Computed values

Cu$_{2}$GaBS$_{4}$(100) slab in No. 82; DFT (r2SCAN); surface energy: 1.0 J/m²